DFT results

Formula  System  Functional  Remark  Result
a-In$_2$O$_3$  In atom (neighbours O at 2.12, 2.15, 2.18, 2.21 and 2.26 Å; H at 1.91 Å; nearest metal In at 3.23 Å; 1.91 Å from the defect) at an O vacancy holding one H (charge +1; as H on metal; the missing O was bonded to 4 In; nearest metals In at 1.9 Å, In at 2.2 Å, In at 2.3 Å, In at 2.5 Å and In at 3.7 Å)  r2SCAN  not checked against measurements; a learned potential made the glass; without the cell's charged background, about 0.2 eV higher per unit of positive charge; with the core hole its sign may differ  initial-state In 1s core-level binding energy shift relative to the In average in the defect-free film 0.18 eV; initial-state In 1s core-level binding energy shift relative to the same atom in the defect-free structure 0.39 eV
amorphous In-Ga-Zn oxide (In:Ga:Zn = 4:1:1)  In atom (bonded to 5 O; to 6 O without the defect; 2.27 Å from the defect) at an O vacancy (charge 0; the missing O was bonded to 3 In and 1 Ga; nearest metals Ga at 1.5 Å, In at 1.8 Å, In at 2.3 Å, In at 2.8 Å and In at 3.8 Å)  r2SCAN  not checked against measurements; a learned potential made the glass; with the core hole its sign may differ  initial-state In 1s core-level binding energy shift relative to the In average in the defect-free film 0.75 eV; initial-state In 1s core-level binding energy shift relative to the same atom in the defect-free structure 0.17 eV
a-InGaZnO$_4$  In atom (with a share of the trapped electrons; neighbours O at 2.11, 2.15, 2.18, 2.35 and 2.38 Å; nearest metal Zn at 2.71 Å; 1.97 Å from the defect) at an O vacancy (charge 0; the missing O was bonded to 3 In and 1 Zn; nearest metals Zn at 1.6 Å, In at 2.0 Å, In at 2.3 Å, In at 2.5 Å and Zn at 3.0 Å)  r2SCAN  not checked against measurements; a learned potential made the glass; with the core hole its sign may differ  initial-state In 1s core-level binding energy shift relative to the In average in the defect-free film -0.02 eV; initial-state In 1s core-level binding energy shift relative to the same atom in the defect-free structure 0.27 eV
a-InGaZnO (In:Ga:Zn = 5:1:6)  In atom (bonded to 5 O and 1 H; to 6 O without the defect; 2.09 Å from the defect) at an O vacancy holding two H (charge +2; as one H on metal and a hydroxyl; the missing O was bonded to 3 In; nearest metals In at 2.0 Å, In at 2.3 Å, In at 2.6 Å, In at 2.9 Å and In at 3.3 Å)  r2SCAN  not checked against measurements; a learned potential made the glass; without the cell's charged background, about 0.2 eV higher per unit of positive charge; with the core hole its sign may differ  initial-state In 1s core-level binding energy shift relative to the In average in the defect-free film 0.19 eV; initial-state In 1s core-level binding energy shift relative to the same atom in the defect-free structure 0.48 eV
a-InGaZnO (In:Ga:Zn = 10:1:1)  In atom (bonded to 6 O; 3.97 Å from the defect) at an O vacancy holding two H (charge 0; as two H on metals; the missing O was bonded to 3 In and 1 Zn; nearest metals In at 2.1 Å, In at 2.2 Å, Zn at 2.3 Å, In at 3.1 Å and In at 3.2 Å)  r2SCAN  not checked against measurements; a learned potential made the glass; with the core hole its sign may differ  initial-state In 1s core-level binding energy shift relative to the In average in the defect-free film -0.10 eV; initial-state In 1s core-level binding energy shift relative to the same atom in the defect-free structure 0.12 eV
amorphous In-Zn oxide (In:Zn = 1:3)  In atom (bonded to 6 O; 3.51 Å from the defect) at interstitial H (charge -1; as H on metal; nearest metals In at 2.0 Å, In at 2.1 Å, Zn at 2.4 Å, Zn at 2.6 Å and Zn at 2.7 Å)  r2SCAN  not checked against measurements; a learned potential made the glass; usually not the lowest form at this charge; without the cell's charged background, about 0.2 eV higher per unit of positive charge; with the core hole its sign may differ  initial-state In 1s core-level binding energy shift relative to the In average in the defect-free film -0.12 eV; initial-state In 1s core-level binding energy shift relative to the same atom in the defect-free structure -0.09 eV
a-InGaZnO (In:Ga:Zn = 2:1:1)  In atom (neighbours O at 2.02, 2.08, 2.12, 2.13 and 2.15 Å; nearest metal In at 3.12 Å), defect-free, melt-quenched sample 7  r2SCAN  not checked against measurements; a learned potential made the glass  initial-state In 1s core-level binding energy shift relative to the In average in the defect-free film -0.15 eV
In-Ga-O in the amorphous phase (In:Ga at. ratio 2:1)  In atom (bonded to 6 O; 2.52 Å from the defect) at an O vacancy holding two H (charge +2; as one H on metal and a hydroxyl; the missing O was bonded to 3 In and 1 Ga; nearest metals In at 2.1 Å, Ga at 2.1 Å, In at 2.4 Å, In at 2.6 Å and In at 3.3 Å)  r2SCAN  not checked against measurements; a learned potential made the glass; without the cell's charged background, about 0.2 eV higher per unit of positive charge; with the core hole its sign may differ  initial-state In 1s core-level binding energy shift relative to the In average in the defect-free film 0.07 eV; initial-state In 1s core-level binding energy shift relative to the same atom in the defect-free structure 0.17 eV
a-InGaZnO (In:Ga:Zn = 4:2:3)  In atom (bonded to 6 O; 2.82 Å from the defect) at an O vacancy holding two H (charge +2; as one H on metal and a hydroxyl; the missing O was bonded to 3 In and 1 Zn; nearest metals In at 2.0 Å, Zn at 2.1 Å, In at 2.3 Å, In at 2.7 Å and Ga at 3.1 Å)  r2SCAN  not checked against measurements; a learned potential made the glass; without the cell's charged background, about 0.2 eV higher per unit of positive charge; with the core hole its sign may differ  initial-state In 1s core-level binding energy shift relative to the In average in the defect-free film 0.18 eV; initial-state In 1s core-level binding energy shift relative to the same atom in the defect-free structure 0.15 eV
amorphous In-Ga-Zn oxide (In:Ga:Zn = 2:2:1)  In atom (bonded to 5 O; 3.78 Å from the defect) at interstitial H (charge -1; as a hydroxyl; nearest metals Zn at 2.5 Å, In at 2.7 Å, Zn at 2.7 Å, In at 3.0 Å and Ga at 3.1 Å)  r2SCAN  not checked against measurements; a learned potential made the glass; metals trap two of the electrons, and in HSE06 such forms are almost never as stable as charge +1; without the cell's charged background, about 0.2 eV higher per unit of positive charge; with the core hole its sign may differ  initial-state In 1s core-level binding energy shift relative to the In average in the defect-free film -0.23 eV; initial-state In 1s core-level binding energy shift relative to the same atom in the defect-free structure 0.11 eV
a-InGaZnO (In:Ga:Zn = 5:1:3)  In atom (bonded to 6 O; 2.59 Å from the defect) at interstitial H (charge -1; as a hydroxyl; nearest metals Zn at 2.4 Å, Ga at 2.5 Å, In at 2.6 Å, In at 2.7 Å and In at 2.8 Å)  r2SCAN  not checked against measurements; a learned potential made the glass; metals trap two of the electrons, and in HSE06 such forms are almost never as stable as charge +1; without the cell's charged background, about 0.2 eV higher per unit of positive charge; with the core hole its sign may differ  initial-state In 1s core-level binding energy shift relative to the In average in the defect-free film 0.09 eV; initial-state In 1s core-level binding energy shift relative to the same atom in the defect-free structure -0.15 eV
a-InGaZnO (In:Ga:Zn = 3:2:1)  In atom (with a share of the trapped electrons; neighbours O at 2.16, 2.18, 2.20, 2.22 and 2.33 Å; nearest metal Zn at 3.13 Å; 1.8 Å from the defect) at an O vacancy (charge 0; the missing O was bonded to 2 In and 1 Ga; nearest metals In at 1.7 Å, In at 1.8 Å, Ga at 2.4 Å, In at 3.0 Å and Ga at 3.4 Å)  r2SCAN  not checked against measurements; a learned potential made the glass; with the core hole its sign may differ  initial-state In 1s core-level binding energy shift relative to the In average in the defect-free film 0.16 eV; initial-state In 1s core-level binding energy shift relative to the same atom in the defect-free structure 0.56 eV
amorphous In-Ga-Zn oxide (In:Ga:Zn = 3:1:2)  In atom (with a share of the trapped electrons; neighbours O at 2.11, 2.15, 2.16, 2.28 and 2.41 Å; nearest metal In at 2.98 Å; 2.26 Å from the defect) at an O vacancy holding one H (charge -1; as H on metal; the missing O was bonded to 4 In; nearest metals In at 1.9 Å, In at 2.0 Å, In at 2.3 Å, In at 2.3 Å and Ga at 3.5 Å)  r2SCAN  not checked against measurements; a learned potential made the glass; metals trap two of the electrons, and in HSE06 such forms are almost never as stable as charge +1; without the cell's charged background, about 0.2 eV higher per unit of positive charge; with the core hole its sign may differ  initial-state In 1s core-level binding energy shift relative to the In average in the defect-free film 0.21 eV; initial-state In 1s core-level binding energy shift relative to the same atom in the defect-free structure 0.00 eV
a-InGaZnO (In:Ga:Zn = 1:3:2)  In atom (bonded to 5 O; 2.49 Å from the defect) at interstitial H (charge +1; as a hydroxyl; nearest metals Zn at 2.5 Å, In at 2.5 Å, Ga at 2.5 Å, Zn at 2.6 Å and In at 2.7 Å)  r2SCAN  not checked against measurements; a learned potential made the glass; without the cell's charged background, about 0.2 eV higher per unit of positive charge; with the core hole its sign may differ  initial-state In 1s core-level binding energy shift relative to the In average in the defect-free film 0.54 eV; initial-state In 1s core-level binding energy shift relative to the same atom in the defect-free structure 0.23 eV
amorphous In-Ga-Zn oxide (In:Ga:Zn = 1:1:2)  In atom (neighbours O at 2.17, 2.24, 2.27, 2.31 and 2.37 Å; H at 1.76 Å; nearest metal In at 3.33 Å; 1.76 Å from the defect) at an O vacancy holding two H (charge 0; as two H on metals; the missing O was bonded to 2 In and 2 Zn; nearest metals Zn at 1.8 Å, In at 2.2 Å, In at 2.4 Å, Zn at 3.0 Å and Ga at 3.4 Å)  r2SCAN  not checked against measurements; a learned potential made the glass; with the core hole its sign may differ  initial-state In 1s core-level binding energy shift relative to the In average in the defect-free film 0.30 eV; initial-state In 1s core-level binding energy shift relative to the same atom in the defect-free structure -0.09 eV
In-Ga-O in the amorphous phase (In:Ga at. ratio 3:1)  In atom (neighbours O at 2.05, 2.06, 2.28, 2.34 and 2.55 Å; H at 1.88 Å; nearest metal In at 3.19 Å; 1.8 Å from the defect) at an O vacancy holding two H (charge +2; as one H on metal and a hydroxyl; the missing O was bonded to 3 In; nearest metals In at 1.8 Å, In at 2.2 Å, In at 2.3 Å, In at 3.7 Å and In at 3.7 Å)  r2SCAN  not checked against measurements; a learned potential made the glass; without the cell's charged background, about 0.2 eV higher per unit of positive charge; with the core hole its sign may differ  initial-state In 1s core-level binding energy shift relative to the In average in the defect-free film 0.72 eV; initial-state In 1s core-level binding energy shift relative to the same atom in the defect-free structure 1.04 eV
In-Zn-O in the amorphous phase (In:Zn at. ratio 5:1)  In atom (bonded to 5 O; 3.39 Å from the defect) at an O vacancy (charge +2; the missing O was bonded to 3 In and 1 Zn; nearest metals Zn at 2.5 Å, In at 2.6 Å, In at 2.7 Å, In at 2.7 Å and In at 3.0 Å)  r2SCAN  not checked against measurements; a learned potential made the glass; without the cell's charged background, about 0.2 eV higher per unit of positive charge; with the core hole its sign may differ  initial-state In 1s core-level binding energy shift relative to the In average in the defect-free film 0.41 eV; initial-state In 1s core-level binding energy shift relative to the same atom in the defect-free structure 0.14 eV
a-InGaZnO (In:Ga:Zn = 3:1:1)  In atom (bonded to 5 O; 2.61 Å from the defect) at an O vacancy holding two H (charge +2; as one H on metal and a hydroxyl; the missing O was bonded to 3 In and 1 Ga; nearest metals Ga at 1.7 Å, In at 2.3 Å, In at 2.6 Å, In at 2.9 Å and In at 3.3 Å)  r2SCAN  not checked against measurements; a learned potential made the glass; without the cell's charged background, about 0.2 eV higher per unit of positive charge; with the core hole its sign may differ  initial-state In 1s core-level binding energy shift relative to the In average in the defect-free film 0.70 eV; initial-state In 1s core-level binding energy shift relative to the same atom in the defect-free structure 0.45 eV
amorphous In-Ga oxide (In:Ga = 1:1)  In atom (bonded to 5 O; to 6 O without the defect; 3.95 Å from the defect) at interstitial H (charge -1; as a hydroxyl; nearest metals Ga at 2.4 Å, Ga at 2.4 Å, Ga at 2.6 Å, In at 2.9 Å and In at 3.1 Å)  r2SCAN  not checked against measurements; a learned potential made the glass; it may ionize in a larger cell; metals trap two of the electrons, and in HSE06 such forms are almost never as stable as charge +1; includes a lasting rearrangement of the glass; without the cell's charged background, about 0.2 eV higher per unit of positive charge; with the core hole its sign may differ  initial-state In 1s core-level binding energy shift relative to the In average in the defect-free film 0.13 eV; initial-state In 1s core-level binding energy shift relative to the same atom in the defect-free structure -0.09 eV
amorphous In-Ga-Zn oxide (In:Ga:Zn = 2:3:1)  In atom (bonded to 5 O; to 6 O without the defect; 2.50 Å from the defect) at an O vacancy holding one H (charge +1; as H on metal; the missing O was bonded to 2 In, 1 Ga and 1 Zn; nearest metals Ga at 1.8 Å, In at 2.1 Å, Zn at 2.5 Å, In at 2.5 Å and In at 3.6 Å)  r2SCAN  not checked against measurements; a learned potential made the glass; without the cell's charged background, about 0.2 eV higher per unit of positive charge; with the core hole its sign may differ  initial-state In 1s core-level binding energy shift relative to the In average in the defect-free film 0.19 eV; initial-state In 1s core-level binding energy shift relative to the same atom in the defect-free structure 0.30 eV
a-InGaZnO (In:Ga:Zn = 1:1:4)  In atom (bonded to 5 O; 3.74 Å from the defect) at an O vacancy (charge +2; the missing O was bonded to 1 In, 1 Ga and 1 Zn; nearest metals In at 2.3 Å, Zn at 2.5 Å, Ga at 2.7 Å, In at 3.4 Å and In at 3.5 Å)  r2SCAN  not checked against measurements; a learned potential made the glass; without the cell's charged background, about 0.2 eV higher per unit of positive charge; with the core hole its sign may differ  initial-state In 1s core-level binding energy shift relative to the In average in the defect-free film 0.41 eV; initial-state In 1s core-level binding energy shift relative to the same atom in the defect-free structure 0.05 eV
amorphous In-Ga-Zn oxide (In:Ga:Zn = 1:2:1)  In atom (bonded to 5 O; 3.50 Å from the defect) at an O vacancy holding one H (charge -1; as H on metal; the missing O was bonded to 3 In and 1 Ga; nearest metals Ga at 2.3 Å, In at 2.3 Å, In at 2.4 Å, In at 2.5 Å and Zn at 3.1 Å)  r2SCAN  not checked against measurements; a learned potential made the glass; it may ionize in a larger cell; metals trap two of the electrons, and in HSE06 such forms are almost never as stable as charge +1; includes a lasting rearrangement of the glass; without the cell's charged background, about 0.2 eV higher per unit of positive charge; with the core hole its sign may differ  initial-state In 1s core-level binding energy shift relative to the In average in the defect-free film -0.18 eV; initial-state In 1s core-level binding energy shift relative to the same atom in the defect-free structure -0.12 eV